DFT results

Calculations on La4Y3ScTe8 (R-3m) with r2SCAN+rVV10 yield a nearest neighbours (Sc–Te) of 3.00 Å, a nearest neighbours (Y–Te) of 3.06 Å and a nearest neighbours (La–Te) of 3.21 Å.